[HSE] ferroelectric orthorhombic hafnium dioxide, F–Sc defect pair (F_O–Sc_Hf), lowest formation energy configuration for each q (remark: not checked against measurements): transition level above valence band (0/-2) = 5.65 eV, pressure coefficient of the transition level's height above the valence band (0/-2) = 15 meV/GPa, pressure coefficient of the transition level's depth below the conduction band (0/-2) = -6 meV/GPa
[PBEsol on HSE06 geometries] corundum (aluminium oxide), Zr–H defect pair (Zr_Al–H_i), charge -2, spin 1, about C3 symmetry, nucleus: O with 3 Al at 1.79 to 1.88 Å and 1 Zr at 2.15 Å, 2.15 Å from the atom with the most spin, mean of 3 alike (remark: not a gapped ground state in this method): isotropic ¹⁷O hyperfine coupling a = 0.32 MHz, axial ¹⁷O hyperfine coupling b (A∥ = a + 2b) = 2.28 MHz, quadrupole coupling eQVzz/h of ¹⁷O = 2.32 MHz, net spin on the atom (in its Voronoi cell) = 0.092 electrons
[DD-PBE0 on HSE06 geometries] rutile (titania), Y replacing Ti (Y_Ti), charge 0, spin 1/2, about C1 symmetry, nucleus: O with 3 Ti at 1.93 to 2.04 Å, 2.73 Å from the atom with the most spin: isotropic ¹⁷O hyperfine coupling a = -5.72 MHz, axial ¹⁷O hyperfine coupling b (A∥ = a + 2b) = -6.51 MHz, quadrupole coupling eQVzz/h of ¹⁷O = 1.52 MHz, net spin on the atom (in its Voronoi cell) = 0.038 electrons
[r²SCAN] amorphous In-Ga oxide (In:Ga = 3:1), In atom (bonded to 4 O at 2.00 to 2.17 Å), defect-free, quenched sample 5 (remark: such values missed their lab check, which had only other elements; a learned potential made the glass): quadrupole coupling C_Q of ¹¹⁵In = -309 MHz, field-gradient asymmetry η = 0.58
[r²SCAN] amorphous multicomponent oxide with In, Ga and Zn cations in a mole ratio of 4:1:1, In atom (bonded to 5 O; to 6 O without the defect; 2.57 Å from the defect) at interstitial H (charge -1; as a hydroxyl; nearest metals In at 2.6 Å, In at 2.7 Å, In at 2.7 Å, In at 3.0 Å and In at 3.1 Å) (remark: not checked against measurements; a learned potential made the glass; it may ionize in a larger cell; metals trap two of the electrons, and in HSE06 such forms are almost never as stable as charge +1; without the cell's charged background, about 0.2 eV higher per unit of positive charge; with the core hole its sign may differ): initial-state In 1s binding-energy shift (relative to its element's mean in the defect-free film) = -0.44 eV, initial-state In 1s binding-energy shift (relative to the same atom without the defect) = -0.18 eV
[r²SCAN+rVV10] polar orthorhombic (Pca21) ZrO2 with Sr on 3.12% of the cation sites and Nb on 6.25% of the cation sites, mechanically free, single SQS configuration Zr29Nb2SrO64, uniform polarization flip, spacer layers turn polar and polar layers turn into spacers: mean travel of the anions relative to the cations = 0.575 Å, effective charge of an anion over its travel = -1.98 e
[r²SCAN] CuAl2 (copper dialuminide) [I4/mcm, #140], freestanding 3.11-nm-thick (110)-oriented thin film, [1-1-1] transport at 300 K, 29-atomic-layer slab with two Al-terminated surfaces, each cleaved 1.35 Å above the underlying Al layer, top side carrying an ordered H adlayer of 4.9 × 10¹⁴ atoms/cm² (remark: not checked against measurements): ballistic conductance per width (Fermi level shifted by -0.2 eV) = 26.9 G₀/nm, ballistic conductance per width (Fermi level shifted by -0.1 eV) = 27.4 G₀/nm, ballistic conductance per width (Fermi level shifted by +0.1 eV) = 26.3 G₀/nm, ballistic conductance per width (Fermi level shifted by +0.2 eV) = 26.3 G₀/nm
[r²SCAN] amorphous multicomponent oxide with In, Ga and Zn cations in a mole ratio of 1:3:2, O atom (bonded to 1 In and 2 Ga; 3.92 Å from the defect) (the lower in coupling of 2 such) at interstitial H (charge +1; as a hydroxyl; nearest metals Ga at 2.4 Å, Ga at 2.5 Å, Ga at 2.5 Å, Zn at 2.6 Å and In at 3.1 Å) (remark: such values missed their lab check; a learned potential made the glass): quadrupole coupling C_Q of ¹⁷O = 4.88 MHz, field-gradient asymmetry η = 0.23